Task: estimate the r2SCAN result for Ti substituting for Al at the coincidence interface of NiAl(110) with Si-terminated 3C-SiC(111) (most stable site, one solute atom per 1.16 nm², matched at 10:14 surface cells, rotated by 10.9°, SiC strained by 1.4% and -0.6%) (remark: an idealized interface, with no sites tried inside the SiC).
Answer: Voronoi polyhedral volume of the Ti solute atom 13.6 Å³